First-principles data

GeSiO4 [P3_121] by DFT-r2SCAN => depth of the hole polaron level 2.15 eV, self-trapped hole (STH) binding energy 0.80 eV